Crystal & Symmetry & Theory & Remark & Effective mass of electrons [m_e] \\
\hline
Y$_2$GeMoO$_8$ & I-4 & LMBJ & - & 3.27 \\
K$_3$AuS$_2$ & R-3c & r²SCAN+D3(BJ)-ATM & - & 0.54 \\
Al3SbAs2 & I-4m2 & DFT-LDA & doubtful & 0.33 \\
PbHgSe$_2$ & P3m1 & optB88-vdW & - & 0.15 \\
K$_2$PBr$_5$ & I4mm & DFT-LDA & - & 0.47 \\
GeSb$_2$S$_4$ & R-3m & rVV10 & - & 0.22 \\
AgCa$_2$GaTe$_4$ & I-42m & r2SCAN meta-GGA & - & 0.22 \\
Cd3ZnSe3Te & Pm & optB88-vdW & - & 0.06 \\
Ti$_2$Ru$_3$Sn & P-3m1 & DFT (PBEsol) & doubtful: the gap is so narrow that the bands may be inverted & 0.77 \\
SrBaF4 & R-3m & PBEsol+D3 & - & 0.49 \\
LiHf$_2$N$_3$ & P-3m1 & DFT-LDA & - & 0.60 \\
YIn$_2$AlN$_4$ & Cmmm & DFT (PBEsol) & - & 0.12 \\